Computed values

Na₃Y(BO₃)₂ (space group P2₁/c, no. 14) by r²SCAN => cell volume per atom 11.9 A^3/atom
gallium trichloride (GaCl₃) (space group R3̄c, no. 167) by rev-vdW-DF2 => magnetic moment 0.00 μ_B/atom